Calculated properties

formula & system & functional & remark & result \\
\hline
nickel monoaluminide (110) bonded to titanium dioxide (101) (anatase structure) & - & r²SCAN+rVV10 & this method failed its lab check & W_sep 0.83 J/m^2; Wad (capped at 2γ_metal) 0.83 J/m^2; Young contact angle θY 126 ° \\
Ga-doped NiSi(010)/Si(001) interface (Ga on Si site) & 1.69 × 10¹⁴ atoms per square centimeter & HSE06 hybrid DFT & an idealized interface; the same calculation in r2SCAN failed its lab check & electron Schottky barrier height 0.72 eV; hole barrier height 0.43 eV \\
film of Zr3Ca on amorphous hafnium oxide & - & r2SCAN meta-GGA & a learned potential made the glass; this method failed a lab check: effective work function on HfO₂ & effective work function (EWF) 3.280 eV \\
P42/nmc Zn3P2(100) on I-42d CuGaSe2(110) & - & r²SCAN+rVV10 with HSE06 band edges & - & valence band offset ΔEv (positive if lower in CuGaSe2) 0.33 eV; conduction band offset ΔEc (positive if lower in CuGaSe2) 0.14 eV \\
cobalt(II) oxide (100) deposited on Cu2CdGeTe4(001) & - & r²SCAN+rVV10 with HSE06 band edges & - & valence band offset ΔEv (positive if lower in Cu2CdGeTe4) -1.01 eV; conduction band offset ΔEc (positive if lower in Cu2CdGeTe4) 2.08 eV \\
PbTi3O7(001) deposited on Al5C3N(0001) & - & r²SCAN+rVV10 with HSE06 band edges & - & valence band offset ΔEv (positive if lower in Al5C3N) -1.54 eV; conduction band offset ΔEc (positive if lower in Al5C3N) -0.55 eV \\
Pca21 HfO2(110) on Fm-3m Pd(111) & - & r²SCAN+rVV10 & this method missed its lab check & static εzz of the film (z along the normal) 20.8 \\
GaAs1−xPx (x = 0.3125)–InxAl1−xP (x = 0.625) heterointerface (substrate: GaAs(001)) & - & HSE06+SOC & - & conduction band offset ΔEc (positive if lower in GaAs0.6875P0.3125) 0.118 eV; valence band offset ΔEv (positive if lower in In0.625Al0.375P) 0.518 eV; computed band gap Eg of GaAs0.6875P0.3125 1.550 eV; computed band gap Eg of In0.625Al0.375P 2.185 eV \\
Sc in place of Ti at the interface of Ti5Si3(10-11) on Si(001) & 1.69×10¹⁴ per cm² & r2SCAN meta-GGA & an idealized interface; this method failed its lab check & electron Schottky barrier height 0.07 eV; hole barrier height 0.71 eV \\
film of largely disordered LuZn on amorphous alumina & - & r²SCAN with HSE06 band edges & a learned potential made the glass; doubtful & Schottky barrier Φp 5.018 eV \\
titanium nitride (001) bonded to tantalum(V) nitride (110) (pseudobrookite type) & - & r²SCAN+rVV10 & this method failed its lab check & W_sep 1.37 J/m^2; Wad (capped at 2γ_metal) 1.37 J/m^2; Young contact angle θY 103 ° \\
tin monosulfide monolayer/tantalum disulfide & - & r²SCAN+rVV10 & - & unrelaxed work of adhesion 0.443 J/m^2; sheet-to-surface distance 2.929 angstrom; contact work function 6.107 eV; sheet-induced vacuum level shift -1.128 eV \\
interface between Rh2Sn and Cd2SeTe(110) & - & r²SCAN with HSE06 band edges & this method failed its lab check & Schottky barrier Φn 0.07 eV; Schottky barrier Φp 1.02 eV \\
Sc5Ge3(0001)/Ta3AlC2(0001) & - & r²SCAN+rVV10 & - & W_sep 3.76 J/m^2; shortest nearest-neighbour distance across the interface 2.67 angstrom; contact potential difference (CPD) -0.84 eV \\
Al0.1875Ga0.8125P0.5Sb0.5–ZnS1−xSex (x = 0.625) heterointerface (substrate: Ge(110)) & - & HSE06+SOC & this method failed a lab check: barrier for electrons & conduction band offset ΔEc (positive if lower in Al0.1875Ga0.8125P0.5Sb0.5) -0.078 eV \\
hydrogen interstitial defect at the junction of C49-TiSi2(021) with silicon (110) & 1.19 × 10¹⁴ atoms per square centimeter & HSE06 hybrid DFT & the contact is strongly strained; an idealized interface; the same calculation in r2SCAN failed its lab check & ΔE (interstitial in Si bulk minus main interface site) 1.81 eV; E_rel of the interface interstitial vs. the main interface site -0.04 eV; relative energy of the interstitial in the interior of C49-TiSi2, with the main interface site as zero 1.03 eV \\
Pmmn Cu3Al(001) on I41/a CaMoO4(101) & - & r²SCAN+rVV10 & - & shortest nearest-neighbour distance across the interface 1.87 angstrom; interface dipole 1.76 eV \\
cuprous oxide (111) deposited on cubic zirconia(111) & - & r²SCAN+rVV10 with HSE06 band edges & - & valence band offset ΔEv (positive if lower in ZrO2) 2.34 eV; conduction band offset ΔEc (positive if lower in ZrO2) -0.70 eV \\
LaGa2(10-11)/sodium(110) & - & r²SCAN+rVV10 & - & W_sep 0.92 J/m^2; shortest nearest-neighbour distance across the interface 3.03 angstrom; contact potential difference (CPD) 0.76 eV \\
film of largely disordered LaRu on amorphous alumina, with 4.5 interfacial O atoms per nm² & - & r2SCAN meta-GGA & a learned potential made the glass & metal work function after separation from the dielectric 2.963 eV \\
Al3Sc(111) on La2O3(0001) (A-type sesquioxide structure) & - & r²SCAN+rVV10 with HSE06 band edges & - & Schottky barrier Φn 1.23 eV \\
magnesium dititanate (110) deposited on strontium carbonate (101) & - & r²SCAN+rVV10 with HSE06 band edges & - & valence band offset ΔEv (positive if lower in SrCO3) -0.69 eV; conduction band offset ΔEc (positive if lower in SrCO3) -2.64 eV \\
substitutional S at the Al(001)/Ge(001) interface, on the Ge site & 1.55 × 10¹⁴ atoms per square centimeter & r2SCAN meta-GGA & another sort of site lies lower; an idealized interface; this method failed its lab check & electron Schottky barrier height 0.08 eV; hole barrier height 0.27 eV \\
Zn0.6875Mg0.3125S0.1875Se0.8125–germanium heterointerface (substrate: GaAs(110)) & - & HSE06+SOC & this method failed a lab check: barrier for electrons & conduction band offset ΔEc (positive if lower in Zn0.6875Mg0.3125S0.1875Se0.8125) -0.043 eV \\